Simulation summary

InGaZnO4 [P2/m], Hg on Ga's site, with its cations ordered, net spin 1 μB at charge 0 and 0 μB at charge -1 / DFT-r2SCAN (remark: this method missed its lab check) / (0/-) defect level above the top of the valence band: 0.57 eV / (0/-) defect level below the bottom of the conduction band: 1.22 eV